PBEsol gives NiPtNb$_{2}$Si$_{2}$ (space group P2$_{1}$/m) an average first-shell bond length around the Nb site of 2.851 Å.
PBEsol predicts that Pb3ZrNb2O9 (space group Pm) has an average first-shell bond length around the Nb site of 2.024 Å.
PBEsol gives SnCo$_{3}$Nb$_{3}$GeSi$_{2}$ (space group Pm) an average first-shell bond length around the Nb site of 2.764 Å.
PBE predicts that ZrNb3O8 (space group Cm) (on the lattice of ZrTi3O8) (remark: doubtful: the result may have an error that comes from the set-up or the analysis) has an average first-shell bond length around the Nb site of 1.989 Å.